Calculated properties

wurtzite GaN (P63mc), F on N's site next to Mn on Ga's site, charge -1, spin 5/2, about C1 symmetry, nucleus: Ga with 4 N at 1.92 to 1.95 Å, 3.24 Å from the atom with the most spin / PBEsol on HSE06 geometries / ⁶⁹Ga quadrupolar coupling constant C$_{Q}$: -8.63 MHz / net spin within the atom's Voronoi cell: 0.011 electrons
β-Ga$_{2}$O$_{3}$ (C2/m), defect pair of Be at the Ga position and Li at the Ga position, charge -2, spin 1/2, on the Ga site with 4 O at a mean 1.84 Å and the Ga site with 6 O at a mean 2.00 Å, about C1 symmetry, nucleus: Ga with 4 O at 1.82 to 1.86 Å, 3.57 Å from the atom with the most spin / r2SCAN on HSE06 geometries / ⁶⁹Ga quadrupolar coupling constant C$_{Q}$: -20.0 MHz / net spin within the atom's Voronoi cell: -0.001 electrons
4H-SiC (P63mc), Ga on Si's site next to interstitial C, 4H polytype, charge 0, spin 1/2, on the quasi-cubic site of Si, about Cs symmetry, nucleus: Ga with 5 C at 1.96 to 2.21 Å, part of the defect, 2.2 Å from the atom with the most spin / DD-PBE0 on HSE06 geometries / ⁶⁹Ga quadrupolar coupling constant C$_{Q}$: 66.4 MHz / net spin within the atom's Voronoi cell: -0.001 electrons
MgO, defect pair of Ga at the Mg position and N at the O position, charge -1, spin 1/2, about C4v symmetry, nucleus: Ga with 1 N at 1.90 Å and 4 O at 2.22 Å, part of the defect and with the most spin / r2SCAN on HSE06 geometries (remark: this charge is never the stable one) / ⁶⁹Ga quadrupolar coupling constant C$_{Q}$: -64.6 MHz / net spin within the atom's Voronoi cell: 0.400 electrons